Computed values

Q: What does r2SCAN meta-GGA give for BiCu2Ag (#59)?
A: The ρ_calc is 10.28 g/cm^3, the average distance from each atom to its closest neighbor is 2.638 angstrom, the length of lattice vector a is 4.222 angstrom, the unit cell dimension b is 5.945 angstrom, the length of lattice vector c is 5.717 angstrom and the mean Ag-site bond distance (CN = 6) is 2.681 angstrom.

Task: estimate the DFT (PBEsol) result for InAgGeTe2S2 (#5).
Answer: ρ_calc 5.213 g/cm^3, average distance from each atom to its closest neighbor 2.423 angstrom, length of lattice vector a 8.237 angstrom, unit cell dimension b 10.78 angstrom, length of lattice vector c 5.921 angstrom and angle β between the conventional lattice vectors a and c 131.9 °

Task: estimate the r2SCAN meta-GGA result for Heusler InNi2Sc.
Answer: ρ_calc 7.646 g/cm^3, average distance from each atom to its closest neighbor 2.694 angstrom, length of lattice vector a 6.221 angstrom and mean Sc-site bond distance (CN = 8) 2.694 angstrom

Q: What does r2SCAN meta-GGA give for Mn2P (#129) (remark: not the ground state)?
A: The ρ_calc is 6.315 g/cm^3, the average distance from each atom to its closest neighbor is 2.337 angstrom, the length of lattice vector a is 3.484 angstrom, the length of lattice vector c is 6.101 angstrom and the mean P-site bond distance (CN = 9) is 2.430 angstrom.
In the lab, Mn2P (Fe2P type, P-62m) shows a density of 6.32 g/cm³.

Task: estimate the r2SCAN meta-GGA result for Zr3Ta3CN2 (#156).
Answer: ρ_calc 10.61 g/cm^3, average distance from each atom to its closest neighbor 2.224 angstrom, length of lattice vector a 3.181 angstrom, length of lattice vector c 15.30 angstrom and mean Zr-site bond distance (CN = 3) 2.286 angstrom

Q: What does HSE06 hybrid DFT give for SnLa2BaO6 (#146)?
A: The ρ_calc is 6.208 g/cm^3, the average distance from each atom to its closest neighbor is 2.199 angstrom, the length of lattice vector a is 6.072 angstrom, the length of lattice vector c is 15.83 angstrom and the mean Ba-site bond distance (CN = 6) is 2.717 angstrom.

Task: estimate the r2SCAN meta-GGA result for V2CuGa (P4/mmm).
Answer: ρ_calc 7.542 g/cm^3, average distance from each atom to its closest neighbor 2.531 angstrom, length of lattice vector a 3.580 angstrom, length of lattice vector c 4.040 angstrom and mean Ga-site bond distance (CN = 12) 2.643 angstrom

Task: estimate the r2SCAN meta-GGA result for WLu5LaO12 (#1).
Answer: ρ_calc 9.121 g/cm^3, average distance from each atom to its closest neighbor 2.079 angstrom, length of lattice vector a 6.376 angstrom, unit cell dimension b 6.389 angstrom, length of lattice vector c 6.463 angstrom and mean La-site bond distance (CN = 7) 2.449 angstrom

Q: What does r2SCAN meta-GGA give for SnRh2Mn (#139)?
A: The ρ_calc is 10.32 g/cm^3, the average distance from each atom to its closest neighbor is 2.714 angstrom, the length of lattice vector a is 4.260 angstrom, the length of lattice vector c is 6.728 angstrom and the mean Mn-site bond distance (CN = 12) is 2.813 angstrom.

Q: What does HSE06 hybrid DFT give for Mg2Hg4Se5S (Cm)?
A: The ρ_calc is 6.375 g/cm^3, the average distance from each atom to its closest neighbor is 2.564 angstrom, the length of lattice vector a is 7.404 angstrom, the unit cell dimension b is 12.84 angstrom, the length of lattice vector c is 7.004 angstrom and the angle β between the conventional lattice vectors a and c is 90.02 °.

Q: What does r2SCAN meta-GGA give for Al3GaP2As2 (#160)?
A: The ρ_calc is 3.477 g/cm^3, the average distance from each atom to its closest neighbor is 2.396 angstrom, the length of lattice vector a is 3.941 angstrom, the length of lattice vector c is 38.60 angstrom and the mean As-site bond distance (CN = 4) is 2.435 angstrom.

Q: What does DFT (PBEsol) give for SnZnIn2N4 (#6)?
A: The ρ_calc is 6.732 g/cm^3, the average distance from each atom to its closest neighbor is 2.068 angstrom, the length of lattice vector a is 5.603 angstrom, the unit cell dimension b is 3.455 angstrom, the length of lattice vector c is 5.987 angstrom and the angle β between the conventional lattice vectors a and c is 90.08 °.

Q: What does r2SCAN meta-GGA give for Fe6SnGe (P4/mmm)?
A: The ρ_calc is 8.304 g/cm^3, the average distance from each atom to its closest neighbor is 2.604 angstrom, the length of lattice vector a is 3.766 angstrom, the length of lattice vector c is 7.421 angstrom and the mean Sn-site bond distance (CN = 12) is 2.690 angstrom.

Task: estimate the HSE06 hybrid DFT result for Zn3Be2Se3TeS (#8).
Answer: ρ_calc 4.840 g/cm^3, average distance from each atom to its closest neighbor 2.274 angstrom, length of lattice vector a 12.86 angstrom, unit cell dimension b 3.903 angstrom, length of lattice vector c 9.525 angstrom and angle β between the conventional lattice vectors a and c 118.8 °

Task: estimate the r2SCAN meta-GGA result for Rh3Ru (Pm-3m).
Answer: ρ_calc 12.46 g/cm^3, average distance from each atom to its closest neighbor 2.683 angstrom, length of lattice vector a 3.794 angstrom and mean Ru-site bond distance (CN = 12) 2.683 angstrom

Task: estimate the r2SCAN meta-GGA result for Al6AsPS4 (C2/m).
Answer: ρ_calc 3.201 g/cm^3, average distance from each atom to its closest neighbor 2.505 angstrom, length of lattice vector a 18.90 angstrom, unit cell dimension b 3.650 angstrom, length of lattice vector c 6.319 angstrom and angle β between the conventional lattice vectors a and c 109.5 °

Q: What does r2SCAN meta-GGA give for MgSrNI (#187)?
A: The ρ_calc is 4.777 g/cm^3, the average distance from each atom to its closest neighbor is 2.641 angstrom, the length of lattice vector a is 3.758 angstrom, the length of lattice vector c is 14.37 angstrom and the mean Mg-site bond distance (CN = 3) is 2.372 angstrom.

Q: What does r2SCAN meta-GGA give for Pb2F2ClBr (P4mm)?
A: The ρ_calc is 7.306 g/cm^3, the average distance from each atom to its closest neighbor is 2.734 angstrom, the length of lattice vector a is 4.135 angstrom, the length of lattice vector c is 7.547 angstrom and the mean Pb-site bond distance (CN = 4) is 2.541 angstrom.

Q: What does r2SCAN meta-GGA give for GaZnLa (#44)?
A: The ρ_calc is 6.743 g/cm^3, the average distance from each atom to its closest neighbor is 2.787 angstrom, the length of lattice vector a is 4.627 angstrom, the unit cell dimension b is 7.683 angstrom, the length of lattice vector c is 7.592 angstrom and the first-shell ⟨d⟩ at the La site is 3.368 angstrom.

Task: estimate the r2SCAN meta-GGA result for CaPtNiSi2 (I-4m2).
Answer: ρ_calc 7.130 g/cm^3, average distance from each atom to its closest neighbor 2.530 angstrom, length of lattice vector a 4.068 angstrom, length of lattice vector c 9.850 angstrom and mean Ni-site bond distance (CN = 4) 2.380 angstrom

Q: What does r2SCAN meta-GGA give for Mo2TiCN2 (#156)?
A: The ρ_calc is 7.679 g/cm^3, the average distance from each atom to its closest neighbor is 2.151 angstrom, the length of lattice vector a is 2.885 angstrom, the length of lattice vector c is 8.395 angstrom and the mean Mo-site bond distance (CN = 6) is 2.160 angstrom.

Q: What does r2SCAN meta-GGA give for Ru4Nb3TaLa2 (#21)?
A: The ρ_calc is 9.083 g/cm^3, the average distance from each atom to its closest neighbor is 2.740 angstrom, the length of lattice vector a is 6.239 angstrom, the unit cell dimension b is 10.73 angstrom, the length of lattice vector c is 6.238 angstrom and the mean Ru-site bond distance (CN = 5) is 2.601 angstrom.

Task: estimate the r2SCAN meta-GGA result for Ta5V (Cmmm).
Answer: ρ_calc 15.26 g/cm^3, average distance from each atom to its closest neighbor 2.778 angstrom, length of lattice vector a 4.623 angstrom, unit cell dimension b 13.77 angstrom, length of lattice vector c 3.266 angstrom and mean V-site bond distance (CN = 8) 2.781 angstrom

Q: What does r2SCAN meta-GGA give for SrIn2PbCl6 (R3)?
A: The ρ_calc is 3.637 g/cm^3, the average distance from each atom to its closest neighbor is 2.926 angstrom, the length of lattice vector a is 7.883 angstrom, the length of lattice vector c is 18.76 angstrom and the mean Sr-site bond distance (CN = 6) is 2.890 angstrom.